First-principles data

the barium terbium silver telluride BaTbAgTe₃ (Cmcm, No. 63) (at 300 kelvin) was studied in r²SCAN+rVV10, where its intragrain lattice thermal conductivity along a for a grain size of 100 nm equals 1.4 W/m-K, its intragrain lattice thermal conductivity along b for a grain size of 100 nm equals 0.61 W/m-K and its intragranular κ_lat along the c axis (grain size 100 nm) equals 1.0 W/m-K.
the barium strontium antimonide Ba₂SrSb₂ (P-3m1, No. 164) was studied in r²SCAN+rVV10, where its rms atomic displacement of barium per Cartesian direction at 298 K equals 0.131 Å, its rms atomic displacement of strontium per Cartesian direction at 298 K equals 0.151 Å and its rms atomic displacement of antimony per Cartesian direction at 298 K equals 0.122 Å.
Within hybrid DFT (HSE06), gallogermanate iodide sodalite (Ga₃Ge₃INa₄O₁₂) is found to have an ε_inf of 2.53, an optical refractive index of 1.59, a n_max − n_min of 0.000, an optical reflectivity at photon energies below E_g of 0.052 and an electronic part of the polarisability (α_el) of 32.0 Å³ per formula unit.
Electrons in K4OBr2 (I4/mmm) was studied in HSE06 with spin–orbit coupling, where its S (600 K, doping 1e+18 cm⁻³) equals -472 uV/K, its S (600 K, doping 1e+19 cm⁻³) equals -277 uV/K and its S (600 K, doping 1e+20 cm⁻³) equals -110 uV/K.
Within hybrid DFT (HSE06), Cs2IrOCl5 (Cmcm) is found to have an ε_inf of 3.16, an optical refractive index of 1.78, a n_max − n_min of 0.047, an optical reflectivity at photon energies below E_g of 0.078 and an electronic part of the polarisability (α_el) of 24.6 Å³ per formula unit.
the lithium lanthanum copper oxide LiLa₄CuO₈ (Cmmm, No. 65) was studied in r²SCAN with spin–orbit coupling (remark: The undoped crystal's own electrons and holes change the coefficient by 10 μV/K or more up to 10¹⁹ per cm³ at 900 K, and the second set's often at heavier doping and lower temperature too. Those values hang on the gap, and on giving electrons and holes the same relaxation time. r2SCAN usually makes a gap too narrow. HSE06 gives these bands a gap of 2.64 eV), where its intrinsic Seebeck coefficient at 600 K with DOS scattering equals -147 uV/K and its intrinsic Seebeck coefficient at 900 K with DOS scattering equals -232 uV/K.
Within HSE06 with spin–orbit coupling, p-type carriers in BaO₄Te (P2₁/c, No. 14) is found to have a S (600 K, doping 1e+18 cm⁻³) of 767 uV/K, a S (600 K, doping 1e+19 cm⁻³) of 569 uV/K, a S (600 K, doping 1e+20 cm⁻³) of 373 uV/K and a S (600 K, doping 1e+21 cm⁻³) of 194 uV/K.
Within r²SCAN with spin–orbit coupling, electrons in TaVO5 (P21/c) is found to have a S (300 K, doping 1e+18 cm⁻³) of -468 uV/K, a S (300 K, doping 1e+19 cm⁻³) of -274 uV/K, a S (300 K, doping 1e+20 cm⁻³) of -117 uV/K and a S (300 K, doping 1e+21 cm⁻³) of -6 uV/K.
Within HSE06 with spin–orbit coupling, holes in Mg2SiO4 (Fd-3m) is found to have a maximum power factor per unit relaxation time (PF/τ) at 300 K of 41 ×10¹⁰ W/(m K² s), a maximum power factor per unit relaxation time (PF/τ) at 600 K of 53 ×10¹⁰ W/(m K² s) and a maximum power factor per unit relaxation time (PF/τ) at 900 K of 57 ×10¹⁰ W/(m K² s).
P-type carriers in silver sulfide Ag₂S₃ (Fdd2, No. 43) was studied in r²SCAN with spin–orbit coupling (remark: The undoped crystal's own electrons and holes change the coefficient by 10 μV/K or more up to 10¹⁸ per cm³ at 900 K, and the second set's often at heavier doping and lower temperature too. Those values hang on the gap, and on giving electrons and holes the same relaxation time. r2SCAN usually makes a gap too narrow. HSE06 gives these bands a gap of 1.71 eV), where its maximum power factor per unit relaxation time (PF/τ) at 300 K equals 3.5 ×10¹⁰ W/(m K² s), its maximum power factor per unit relaxation time (PF/τ) at 600 K equals 9.3 ×10¹⁰ W/(m K² s) and its maximum power factor per unit relaxation time (PF/τ) at 900 K equals 16 ×10¹⁰ W/(m K² s).
Within r²SCAN+rVV10, Hg2WO4 (C2/c) (at 600 K) is found to have a lattice thermal conductivity (k_L) of 1.2 W/m-K, a phonon thermal conductivity of the isotopically pure crystal of 1.2 W/m-K, a lattice thermal conductivity κ_L for 100 nm grains of 1.1 W/m-K, a lattice thermal diffusivity of 0.50 mm²/s, a volumetric heat capacity at constant volume of 2.42 MJ/(m³ K) and a C_v-weighted anharmonic phonon linewidth as % of frequency of 6.5.
Within DFT (r2SCAN), GeMgO₆Te (P-31c, No. 163) is found to have a convex hull distance ΔE_hull of 0.0 meV atom⁻¹, a cohesive energy E_c of 4.56 eV atom⁻¹, a ρ of 5.47 g/cm3 and a formation energy per atom including spin-orbit coupling of -1.784 eV atom⁻¹.
RbUO3Cl (P21/m) was studied in DFT (r2SCAN), where its highest polar longitudinal optical phonon frequency equals 910 1/cm.
Within r²SCAN+rVV10, As₂Te₅ (C2/m, No. 12) is found to have a vibrational Helmholtz free energy at 50 K of 17 meV atom⁻¹, a vibrational Helmholtz free energy at 100 K of 9 meV atom⁻¹, a vibrational Helmholtz free energy at 200 K of -23 meV atom⁻¹, a vibrational Helmholtz free energy at 298 K of -66 meV atom⁻¹, a vibrational Helmholtz free energy at 600 K of -243 meV atom⁻¹ and a vibrational Helmholtz free energy at 1000 K of -537 meV atom⁻¹.
Within r²SCAN with spin–orbit coupling, holes in PbZrO3 (P21/c) is found to have a maximum power factor per unit relaxation time (PF/τ) at 300 K of 18 ×10¹⁰ W/(m K² s), a maximum power factor per unit relaxation time (PF/τ) at 600 K of 20 ×10¹⁰ W/(m K² s) and a maximum power factor per unit relaxation time (PF/τ) at 900 K of 19 ×10¹⁰ W/(m K² s).
Within r²SCAN+U, MnO₆SbV (Pbcn, No. 60) is found to have an rms atomic displacement of manganese per Cartesian direction at 0 K of 0.043 Å, an rms atomic displacement of vanadium per Cartesian direction at 0 K of 0.036 Å, an rms atomic displacement of antimony per Cartesian direction at 0 K of 0.028 Å and an rms atomic displacement of oxygen per Cartesian direction at 0 K of 0.054 Å.
Mg₄N₁₂OP₆ (I-43m, No. 217) was studied in DFT (r2SCAN) (remark: signs depend on the cell's orientation), where its piezoelectric stress coefficient e14 equals 0.20 C m⁻².
Within r²SCAN+U, F₅OV₃ (C2/m, No. 12) (at 600 kelvin) is found to have an a-axis lattice thermal conductivity of 5.1 W/m-K, a lattice thermal conductivity κ_l in the b direction of 4.0 W/m-K and a lattice part of the thermal conductivity along c of 4.2 W/m-K.
the cesium platinum carbide Cs₂PtC₂ (P-3m1, No. 164) (at 300 kelvin) was studied in DFT (r2SCAN), where its median mean free path of heat-carrying phonons equals 18 nm, its median v_g (heat carriers) equals 5.8 km/s and its τ_median of heat-conducting phonons equals 3.3 ps.
Within hybrid DFT (HSE06), YbBO3 (R-3c) is found to have an ε_inf of 3.14, an optical refractive index of 1.77, a n_max − n_min of 0.078, an optical reflectivity at photon energies below E_g of 0.078 and an electronic part of the polarisability (α_el) of 5.67 Å³ per formula unit. Measurements on YbBO3 (phase not stated) find a refractive index of 1.822 (at 589 nm, greatest principal value).
Within r²SCAN+rVV10 and r²SCAN, the rubidium gallium sulfide RbGaS₂ (C2/c, No. 15) is found to have a wavenumber of the most intense infrared band of 307 1/cm, an integrated IR intensity (strongest peak) of 176 km/mol, a combined IR intensity of all vibrational modes of 959 km/mol and a highest polar longitudinal optical phonon frequency of 398 1/cm.
Within HSE06 with spin–orbit coupling, p-type carriers in AlBCaO₄ (Ccc2, No. 37) (remark: The holes are so heavy that they may hop rather than move in bands, which the calculation assumes) is found to have a maximum power factor per unit relaxation time (PF/τ) at 300 K of 4.0 ×10¹⁰ W/(m K² s), a maximum power factor per unit relaxation time (PF/τ) at 600 K of 6.2 ×10¹⁰ W/(m K² s) and a maximum power factor per unit relaxation time (PF/τ) at 900 K of 7.1 ×10¹⁰ W/(m K² s).
Sc4Zr3O12 (P-1) was studied in DFT (r2SCAN), where its vibrational Helmholtz free energy at 50 K equals 68 meV atom⁻¹, its vibrational Helmholtz free energy at 100 K equals 67 meV atom⁻¹, its vibrational Helmholtz free energy at 200 K equals 60 meV atom⁻¹, its vibrational Helmholtz free energy at 298 K equals 45 meV atom⁻¹, its vibrational Helmholtz free energy at 600 K equals -35 meV atom⁻¹ and its vibrational Helmholtz free energy at 1000 K equals -197 meV atom⁻¹.
Within DFT (r2SCAN), GaNO₂Zn₂ (Cmc2₁, No. 36) (remark: signs depend on the cell's orientation) is found to have a piezoelectric stress coefficient e15 of 0.42 C m⁻², a piezoelectric stress coefficient e24 of 0.41 C m⁻², a piezoelectric stress coefficient e31 of 0.65 C m⁻², a piezoelectric stress coefficient e32 of 0.63 C m⁻² and a piezoelectric stress coefficient e33 of -0.92 C m⁻².
the copper gold gallium sulfide CuAuGa₂S₄ (I-4, No. 82) was studied in r²SCAN with spin–orbit coupling (remark: The undoped crystal's own electrons and holes change the coefficient by 10 μV/K or more up to 10¹⁹ per cm³ at 900 K, and the second set's often at heavier doping and lower temperature too. Those values hang on the gap, and on giving electrons and holes the same relaxation time. r2SCAN usually makes a gap too narrow. HSE06 gives these bands a gap of 1.59 eV), where its undoped thermopower at 600 K with ∇T along a equals -524 uV/K, its undoped thermopower at 900 K with ∇T along a equals -352 uV/K, its thermopower S (undoped, c direction, 600 K) equals -490 uV/K and its thermopower S (undoped, c direction, 900 K) equals -336 uV/K.
Within r²SCAN+U, the barium yttrium iron oxide BaYFeO₄ (Pnma, No. 62) is found to have a root mean square displacement (RMSD) of Ba along the crystallographic a axis at 298 K of 0.083 Å, an rms vibrational amplitude of Ba in the b direction at 298 K of 0.076 Å, a square root of the c-axis mean-square displacement (MSD) of Ba at 298 K of 0.082 Å, a root mean square displacement (RMSD) of Y along the crystallographic a axis at 298 K of 0.064 Å, an rms vibrational amplitude of Y in the b direction at 298 K of 0.060 Å and a square root of the c-axis mean-square displacement (MSD) of Y at 298 K of 0.062 Å.
the scandium aluminum telluride ScAlTe₃ (Ama2, No. 40) was studied in r²SCAN and r²SCAN+rVV10, where its largest linear electro-optic coefficient equals 2.58 pm/V, its maximum electro-optic figure of merit n³r equals 66.8 pm/V and its highest n³r normalized by the relative permittivity in the field direction equals 4.80 pm/V.
Within r²SCAN+rVV10, the tungsten telluride WTe₂ (R3m, No. 160) (at 300 kelvin) is found to have a cubic anharmonic force as a percentage of the harmonic force at classical thermal displacements of 13, a four-phonon percentage of the total scattering rate of heat-carrying phonons of 4 and a percentage of κ_lat carried by phonon coherences of 0.00.
Within r²SCAN with spin–orbit coupling, p-type carriers in α-INZr (Pmmn, No. 59) is found to have a S (600 K, doping 1e+18 cm⁻³) of 554 uV/K, a S (600 K, doping 1e+19 cm⁻³) of 360 uV/K, a S (600 K, doping 1e+20 cm⁻³) of 196 uV/K and a S (600 K, doping 1e+21 cm⁻³) of 126 uV/K.
Within HSE06 with spin–orbit coupling, electrons in ZnV2O2F8 (P-1) (remark: The electrons are so heavy that they may hop rather than move in bands, which the calculation assumes) is found to have a S (900 K, doping 1e+18 cm⁻³) of -864 uV/K, a S (900 K, doping 1e+19 cm⁻³) of -666 uV/K, a S (900 K, doping 1e+20 cm⁻³) of -467 uV/K and a S (900 K, doping 1e+21 cm⁻³) of -266 uV/K.
the magnesium cadmium sulfide MgCdS₂ (P3m1, No. 156) was studied in DFT (r2SCAN), where its ε_inf equals 4.50, its ionic permittivity equals 2.97, its optical refractive index equals 2.12, its n_max − n_min equals 0.008, its optical reflectivity at photon energies below E_g equals 0.129 and its electronic part of the polarisability (α_el) equals 12.4 Å³ per formula unit.
Within DFT (r2SCAN), the lanthanum tungsten oxide La₂WO₆ (P2₁2₁2₁, No. 19) (at 600 kelvin) is found to have an a-axis lattice thermal conductivity of 1.5 W/m-K, a lattice thermal conductivity κ_l in the b direction of 1.5 W/m-K and a lattice part of the thermal conductivity along c of 1.5 W/m-K.